Calculated properties

compound, symmetry, case, theory, calculated minimum direct energy gap [eV]
InAlO3, R3m, "-2.25% biaxial strain in the (10-10) plane, other dimensions held", DFT-LDA, 2.503
cubic ZnSO4, "F-43m, #216", under 1.5 GPa pressure, GGA-PBEsol, 4.471
monoclinic TlAg3Se2, "C2/m, #12", "-2.4% equibiaxial strain in (001), other strain components zero", r2SCAN meta-GGA, 0.744
trigonal ordered InSe0.5S0.5, "P3m1, #156", under 4.5 GPa pressure, PBE0@PBE, 2.096